Q: What does B1WC give for rhombohedral Al5GaN5P [R3, no. 146] (remark: doubtful: it includes the strain energy of another functional's geometry)?
A: The enthalpy of mixing ΔH_mix from the R3 end members Al6N5P and Ga6N5P is -9.148 meV per atom.

Q: What does B1WC give for triclinic Al3Ga3N5P [P1, no. 1] (remark: doubtful: it includes the strain energy of another functional's geometry)?
A: The enthalpy of mixing ΔH_mix from the R3 end members Al6N5P and Ga6N5P is -5.807 meV per atom.